According to PBEsol on rescaled RPBE geometries, the C interstitial (C_i) in Co (Fm-3m, no. 225) (ferromagnetic, lowest-energy site, C coordinated by 6 Co, C referenced to diamond) (remark: the same calculation in RPBE missed its lab check on heats of solution) has an E_sol (no ZPE) of 0.24 eV.
At the RPBE on r2SCAN geometries level, a Mo dopant on a Si site (Mo_Si) in Ni1 Si1 (Pnma, no. 62) (remark: not checked against measurements) shows a heat of solution of molybdenum (references: bulk Mo and bulk Si) of 2.71 eV.
According to PBEsol on r2SCAN geometries, a Ni dopant on an Al site (Ni_Al) in Al1 Ru1 (Pm-3m, no. 221) (rich limits from the elemental reference phases or the onset of spontaneous vacancy formation, neglecting secondary compound phases) (remark: not checked against measurements) has a solution energy of Ni under Ru-rich conditions, relative to bulk Ni of 0.60 eV and a solution energy of Ni under Al-rich conditions, relative to bulk Ni of 1.85 eV.
At the HSE06 on r2SCAN geometries level, Ba dissolved interstitially in low-k organosilicate glass (SiCOH) with two CH3 groups for every three Si (q = +2, EF = Eg/2 above the VBM, average of the lowest-energy sites of all cells) (remark: not checked against measurements; the glass is a bond-switching model) shows a solution energy relative to a free Ba atom of -3.86 eV.